First-principles data

r2SCAN meta-GGA run on chalcopyrite MgSiAs2 (I-42d) finished: electron effective mass = 0.35 m_e
DFT (PBEsol) run on PbB2SiO6 (R-3, rhombohedral) finished: electron effective mass = 1.35 m_e
DFT (PBE) run on W2LaNaO8 (I-4, tetragonal) finished: electron effective mass = 1.77 m_e
PBEsol+D3 run on ordered MgSe0.75Te0.25 (P3m1, trigonal) finished: electron effective mass = 0.18 m_e
AM05 run on PbCaC2O6 (R-3, rhombohedral) finished: electron effective mass = 1.20 m_e
r2SCAN meta-GGA run on B5N2P3 (Imm2, orthorhombic) finished: electron effective mass = 0.33 m_e
DFT (PBE) run on Hf3SrBa2O9 (Cmmm, orthorhombic) finished: electron effective mass = 0.49 m_e
DFT-LDA run on berlinite AlPO4 (P3121), -2% biaxial strain in the (0001) plane finished: electron effective mass = 0.51 m_e